Computed values

According to PET-MAD-S 1.6 (machine-learned potential), SbSiV in P4/nmm, #129 has a formation energy of -0.25 eV per atom.
At the rVV10 level, hcp Ar in P6_3/mmc, #194 (at 4 GPa) (remark: doubtful: two programs disagree under rVV10) shows a lowest optical phonon at the zone centre (negative if imaginary) of 57.96 cm⁻¹.
According to PET-OMat-S (machine-learned potential), CdPt3 in Cmmm, #65 has a volume of 16.4 Å³ per atom.
According to DFT-HSE06, BiInNb6 in Pm-3, #200 has a volume of 18.7 Å³ per atom.
At the AM05 level, Ba3Ga2O6 in I4/mmm, #139 shows a theoretical smallest direct gap of 1.541 eV.
At the DFT-r2SCAN level, LaSe2 in C2/m, #12 shows a static dielectric constant of 18.0.
According to r²SCAN+D3(BJ), SnCl3 in R-3 has a lowest optical phonon at the zone centre (negative if imaginary) of 31.72 cm⁻¹.
According to MACE-MPA-0 (machine-learned potential), La3S12Sc4Y in Pm, #6 has a lowest optical phonon at the zone centre (negative if imaginary) of 40.42 cm⁻¹.